Simulation summary

* ordered Hf<sub>2</sub>In<sub>0.5</sub>Ga<sub>0.5</sub> in C2/m, #12: DFT (r2SCAN) formation energy -0.3 eV per atom
* Na<sub>4</sub>SiGeO<sub>6</sub> in Cm, #8, 2:2 superlattice: DFT (r2SCAN) formation energy -2.3 eV per atom
* Ir<sub>3</sub>Ge<sub>2</sub> in P-3m1, #164: PET-OMat-S (machine-learned potential) formation energy -0.1 eV per atom
* VRh in Cmmm, #65: vdW-DF-cx (remark: doubtful: it includes the strain energy of another functional's geometry) formation energy -0.4 eV per atom